Crystal; Symmetry; System; Method; Remark; Result
Mg2PbSiP4; I-4; -; r2SCAN+D3(BJ); -; "hole effective mass (harmonic mean over directions) 0.352 m₀; MgSiP2–MgPbP2 mixing energy (I-42d endmembers as reference) 3.716 meV atom⁻¹"
Au2SiO3; Cc; -; DFT-r2SCAN; -; "hole effective mass (harmonic mean over directions) 1.524 m₀; median optical transition energy 6.379 eV"
CuAgAu2Ga4O8; C2/m; -; DFT-r2SCAN; -; "hole effective mass (harmonic mean over directions) 0.540 m₀; AgAu3Ga4O8–Cu3AgGa4O8 mixing energy (R-3m endmembers as reference) 0.093 meV atom⁻¹"
NaTaBr6; C2/m; two-dimensional structure, 1 layer; r2SCAN+D3(BJ); -; hole effective mass (harmonic mean over directions) 1.995 m₀
ordered Mg0.5Zn0.5S; Cm; -; DFT-r2SCAN; -; hole effective mass (harmonic mean over directions) 0.583 m₀
InMnF3; C2/m; -; LDA+U; "not the ground state; doubtful"; hole effective mass (harmonic mean over directions) 1.880 m₀
francium astatide; Pm-3m; -; DFT-PBEsol; doubtful; hole effective mass (harmonic mean over directions) 0.773 m₀
CsKSiF2Br2Cl2; F222; -; DFT-PBEsol; doubtful; hole effective mass (harmonic mean over directions) 1.299 m₀